Relaxed structures from a DFT study of these cases:
- atomic B on the ferromagnetic Ni(111) surface; 2.1 B atoms/nm²
- subsurface interstitial B under the ferromagnetic Ni(111) surface; 2.1 B atoms/nm²
- inward diffusion of B at the ferromagnetic Ni(111) surface; 2.1 B atoms/nm²
- outward diffusion of B at the ferromagnetic Ni(111) surface; 2.1 B atoms/nm²
- the transition state for diffusion of B into the ferromagnetic Ni(111) surface; 2.1 B atoms/nm²

They can include metastable forms, forms that only their symmetry keeps from distorting, and reference structures, such as a clean host or a free molecule. Many lattices were held, and may come from another functional. Learned potentials proposed many of the starting structures, and made any amorphous part.

A slab (1 B and 54 Ni atoms, net moment 30.2 μB), relaxed in rev-vdW-DF2 with the first 18 atoms held:
55
Lattice="7.4071 0 0 -3.7035 6.4147 0 0 0 23.6" pbc="T T F"
Ni 0 1.425 5.5
Ni 2.469 1.425 5.5
Ni 4.938 1.425 5.5
Ni -1.234 3.564 5.5
Ni 1.234 3.564 5.5
Ni 3.703 3.564 5.5
Ni -2.469 5.702 5.5
Ni 0 5.702 5.5
Ni 2.469 5.702 5.5
Ni 1.234 0.713 7.516
Ni 3.704 0.713 7.516
Ni 6.172 0.713 7.516
Ni 0 2.851 7.516
Ni 2.469 2.851 7.516
Ni 4.938 2.851 7.516
Ni -1.234 4.989 7.516
Ni 1.234 4.989 7.516
Ni 3.704 4.989 7.516
Ni 2.469 0 9.532
Ni -1.235 2.14 9.53
Ni 1.235 2.139 9.532
Ni 3.703 2.139 9.532
Ni -2.469 4.276 9.532
Ni 0 4.276 9.531
Ni 2.469 4.276 9.532
Ni -3.702 6.414 9.53
Ni 1.233 6.414 9.53
Ni -0.003 1.424 11.543
Ni 4.941 1.424 11.543
Ni -1.235 3.562 11.546
Ni -2.471 5.703 11.547
Ni 0.001 5.703 11.546
Ni 2.469 5.706 11.543
Ni 2.469 1.427 11.551
Ni 1.235 3.563 11.551
Ni 3.702 3.563 11.551
Ni -1.235 4.989 13.549
Ni 1.232 0.71 13.561
Ni 3.705 0.709 13.561
Ni 6.172 0.713 13.577
Ni -0.005 2.851 13.561
Ni 2.469 2.851 13.571
Ni 4.942 2.851 13.561
Ni 1.232 4.993 13.561
Ni 3.705 4.993 13.561
Ni 4.944 0.004 15.566
Ni 7.4 0.004 15.566
Ni 2.468 0.066 15.588
Ni 1.232 2.138 15.562
Ni 3.704 2.138 15.562
Ni 6.172 2.131 15.566
Ni 0.055 4.245 15.588
Ni 4.88 4.244 15.588
Ni 2.468 4.278 15.562
B -1.237 4.99 16.698

A slab (1 B and 54 Ni atoms, net moment 30.3 μB), relaxed in rev-vdW-DF2 with the first 18 atoms held:
55
Lattice="7.4071 0 0 -3.7035 6.4147 0 0 0 23.6" pbc="T T F"
Ni 0 1.425 5.5
Ni 2.469 1.425 5.5
Ni 4.938 1.425 5.5
Ni -1.234 3.564 5.5
Ni 1.234 3.564 5.5
Ni 3.703 3.564 5.5
Ni -2.469 5.702 5.5
Ni 0 5.702 5.5
Ni 2.469 5.702 5.5
Ni 1.234 0.713 7.516
Ni 3.704 0.713 7.516
Ni 6.172 0.713 7.516
Ni 0 2.851 7.516
Ni 2.469 2.851 7.516
Ni 4.938 2.851 7.516
Ni -1.234 4.989 7.516
Ni 1.234 4.989 7.516
Ni 3.704 4.989 7.516
Ni 0 0.001 9.535
Ni 2.469 0 9.533
Ni 4.938 0 9.533
Ni -1.233 2.138 9.535
Ni 1.233 2.138 9.535
Ni 3.703 2.135 9.53
Ni -2.467 4.278 9.53
Ni 0 4.277 9.533
Ni 2.466 4.278 9.53
Ni 3.703 3.563 11.53
Ni 0 1.425 11.562
Ni 2.471 1.425 11.555
Ni 4.935 1.425 11.555
Ni -1.236 3.566 11.555
Ni 1.235 3.566 11.555
Ni -2.468 5.7 11.555
Ni 0 5.702 11.558
Ni 2.467 5.7 11.555
Ni 1.234 0.713 13.571
Ni 3.703 0.713 13.583
Ni 6.173 0.713 13.571
Ni 0 2.85 13.571
Ni 2.472 2.852 13.561
Ni 4.935 2.852 13.562
Ni -1.235 4.989 13.583
Ni 1.235 4.988 13.583
Ni 3.703 4.985 13.561
Ni 3.704 2.142 15.566
Ni 1.275 2.161 15.62
Ni 6.133 2.16 15.62
Ni 0 4.286 15.582
Ni 2.472 4.274 15.566
Ni 4.935 4.273 15.566
Ni -1.225 6.409 15.582
Ni 1.225 6.409 15.582
Ni 3.704 6.366 15.62
B 0.001 1.424 16.763

A slab (1 B and 54 Ni atoms, net moment 29.5 μB), relaxed in rev-vdW-DF2 with the first 18 atoms held:
55
Lattice="7.4071 0 0 -3.7035 6.4147 0 0 0 23.6" pbc="T T F"
Ni 0 1.425 5.5
Ni 2.469 1.425 5.5
Ni 4.938 1.425 5.5
Ni -1.234 3.564 5.5
Ni 1.234 3.564 5.5
Ni 3.703 3.564 5.5
Ni -2.469 5.702 5.5
Ni 0 5.702 5.5
Ni 2.469 5.702 5.5
Ni 1.234 0.713 7.516
Ni 3.704 0.713 7.516
Ni 6.172 0.713 7.516
Ni 0 2.851 7.516
Ni 2.469 2.851 7.516
Ni 4.938 2.851 7.516
Ni -1.234 4.989 7.516
Ni 1.234 4.989 7.516
Ni 3.704 4.989 7.516
Ni 4.937 0 9.528
Ni -1.235 2.138 9.528
Ni 1.234 2.141 9.531
Ni 3.703 2.138 9.527
Ni -2.469 4.278 9.533
Ni 0.002 4.275 9.531
Ni 2.466 4.275 9.531
Ni -3.703 6.414 9.533
Ni -1.236 6.414 9.533
Ni 0.005 1.433 11.54
Ni 2.463 1.433 11.54
Ni 4.938 1.424 11.532
Ni -1.226 3.563 11.542
Ni 3.694 3.563 11.542
Ni 0.004 5.692 11.541
Ni 2.464 5.693 11.541
Ni 1.234 3.564 11.566
Ni -2.469 5.701 11.558
Ni 3.649 0.68 13.53
Ni 6.228 0.68 13.53
Ni 4.938 2.907 13.535
Ni 1.235 0.714 13.577
Ni -0.001 2.849 13.592
Ni 2.469 2.849 13.592
Ni -1.232 4.985 13.577
Ni 1.235 4.991 13.594
Ni 3.702 4.985 13.578
B 4.939 1.412 14.756
Ni 1.233 2.123 15.572
Ni -2.469 4.282 15.59
Ni -0.01 4.281 15.573
Ni 2.481 4.282 15.572
Ni -3.696 6.408 15.59
Ni -1.239 6.408 15.589
Ni -1.138 2.193 15.835
Ni 3.605 2.192 15.833
Ni 1.236 6.298 15.85

A slab (1 B and 54 Ni atoms, net moment 29.6 μB), relaxed in rev-vdW-DF2 with the first 18 atoms held:
55
Lattice="7.4071 0 0 -3.7035 6.4147 0 0 0 23.6" pbc="T T F"
Ni 0 1.425 5.5
Ni 2.469 1.425 5.5
Ni 4.938 1.425 5.5
Ni -1.234 3.564 5.5
Ni 1.234 3.564 5.5
Ni 3.703 3.564 5.5
Ni -2.469 5.702 5.5
Ni 0 5.702 5.5
Ni 2.469 5.702 5.5
Ni 1.234 0.713 7.516
Ni 3.704 0.713 7.516
Ni 6.172 0.713 7.516
Ni 0 2.851 7.516
Ni 2.469 2.851 7.516
Ni 4.938 2.851 7.516
Ni -1.234 4.989 7.516
Ni 1.234 4.989 7.516
Ni 3.704 4.989 7.516
Ni 0 0.002 9.517
Ni 2.478 0.009 9.526
Ni 4.929 0.009 9.526
Ni 1.247 2.144 9.524
Ni 3.703 2.139 9.543
Ni 6.159 2.144 9.524
Ni 2.471 4.266 9.525
Ni 4.935 4.266 9.526
Ni 0 4.278 9.556
Ni -0.001 1.527 11.492
Ni -2.389 5.657 11.498
Ni 2.386 5.657 11.498
Ni 2.479 1.434 11.577
Ni 4.927 1.434 11.577
Ni -1.239 3.565 11.59
Ni 1.238 3.564 11.59
Ni 3.703 3.552 11.575
Ni -0.001 5.709 11.59
B -0.003 0.012 12.608
Ni 3.702 0.709 13.618
Ni -0.001 2.866 13.637
Ni 2.462 2.861 13.618
Ni 4.944 2.86 13.618
Ni -1.227 4.989 13.638
Ni 1.225 4.989 13.638
Ni 1.314 0.766 13.726
Ni 6.09 0.766 13.729
Ni 3.704 4.903 13.722
Ni 3.703 2.142 15.608
Ni -0.002 4.283 15.64
Ni -0.001 0.009 15.688
Ni -1.232 2.163 15.673
Ni 1.231 2.163 15.673
Ni -2.457 4.278 15.674
Ni 2.454 4.278 15.672
Ni -1.223 6.408 15.673
Ni 1.22 6.408 15.674

A slab (1 B and 54 Ni atoms, net moment 29.5 μB), relaxed in rev-vdW-DF2 with the first 18 atoms held:
55
Lattice="7.4071 0 0 -3.7035 6.4147 0 0 0 23.6" pbc="T T F"
Ni 0 1.425 5.5
Ni 2.469 1.425 5.5
Ni 4.938 1.425 5.5
Ni -1.234 3.564 5.5
Ni 1.234 3.564 5.5
Ni 3.703 3.564 5.5
Ni -2.469 5.702 5.5
Ni 0 5.702 5.5
Ni 2.469 5.702 5.5
Ni 1.234 0.713 7.516
Ni 3.704 0.713 7.516
Ni 6.172 0.713 7.516
Ni 0 2.851 7.516
Ni 2.469 2.851 7.516
Ni 4.938 2.851 7.516
Ni -1.234 4.989 7.516
Ni 1.234 4.989 7.516
Ni 3.704 4.989 7.516
Ni 0 0 9.527
Ni 2.469 0 9.527
Ni 4.938 0.003 9.531
Ni 1.234 2.14 9.533
Ni 3.705 2.137 9.531
Ni 6.17 2.137 9.53
Ni -2.469 4.276 9.527
Ni 0.001 4.276 9.533
Ni 2.467 4.276 9.533
Ni -0.011 1.427 11.539
Ni 2.478 1.427 11.54
Ni -1.24 3.555 11.539
Ni 3.707 3.556 11.541
Ni -2.469 5.703 11.531
Ni 0.005 5.71 11.54
Ni 2.464 5.71 11.541
Ni 4.937 1.426 11.566
Ni 1.234 3.564 11.558
Ni 1.232 0.777 13.529
Ni -1.182 4.958 13.529
Ni 3.651 4.961 13.534
Ni 3.699 0.712 13.593
Ni 6.172 0.713 13.592
Ni -0.004 2.851 13.577
Ni 2.471 2.851 13.578
Ni 4.936 2.853 13.592
Ni 1.234 4.993 13.578
B -2.462 5.707 14.753
Ni -1.225 2.146 15.572
Ni 1.233 2.146 15.588
Ni 3.691 2.145 15.572
Ni 0.004 4.274 15.588
Ni 2.459 4.272 15.591
Ni 1.232 6.403 15.571
Ni 2.566 0.058 15.845
Ni 7.308 0.056 15.832
Ni 4.935 4.165 15.833

A slab (1 B and 54 Ni atoms, net moment 29.6 μB), relaxed in rev-vdW-DF2 with the first 18 atoms held:
55
Lattice="7.4071 0 0 -3.7035 6.4147 0 0 0 23.6" pbc="T T F"
Ni 0 1.425 5.5
Ni 2.469 1.425 5.5
Ni 4.938 1.425 5.5
Ni -1.234 3.564 5.5
Ni 1.234 3.564 5.5
Ni 3.703 3.564 5.5
Ni -2.469 5.702 5.5
Ni 0 5.702 5.5
Ni 2.469 5.702 5.5
Ni 1.234 0.713 7.516
Ni 3.704 0.713 7.516
Ni 6.172 0.713 7.516
Ni 0 2.851 7.516
Ni 2.469 2.851 7.516
Ni 4.938 2.851 7.516
Ni -1.234 4.989 7.516
Ni 1.234 4.989 7.516
Ni 3.704 4.989 7.516
Ni 2.481 0.004 9.527
Ni 4.938 0 9.544
Ni 7.396 0.004 9.527
Ni 3.706 2.127 9.527
Ni 6.17 2.127 9.527
Ni -2.469 4.277 9.52
Ni 0.009 4.285 9.527
Ni 2.46 4.285 9.527
Ni 1.235 2.139 9.557
Ni -1.151 3.516 11.502
Ni 3.618 3.516 11.501
Ni -2.47 5.799 11.502
Ni -0.005 1.424 11.594
Ni 2.473 1.424 11.594
Ni 4.937 1.413 11.582
Ni 1.234 3.569 11.594
Ni 0.011 5.709 11.582
Ni 2.457 5.709 11.582
B 4.936 4.276 12.614
Ni 1.234 0.723 13.643
Ni 3.695 0.717 13.625
Ni 6.179 0.717 13.625
Ni 0.008 2.846 13.643
Ni 2.46 2.846 13.643
Ni 1.233 4.981 13.625
Ni 4.937 2.756 13.733
Ni -1.153 5.037 13.732
Ni 3.62 5.037 13.733
Ni 4.937 0 15.617
Ni 1.234 2.138 15.65
Ni 0.003 0.017 15.683
Ni 2.465 0.016 15.683
Ni -1.218 2.132 15.683
Ni 3.686 2.133 15.683
Ni 0.012 4.264 15.682
Ni 2.455 4.264 15.683
Ni 4.938 4.276 15.697
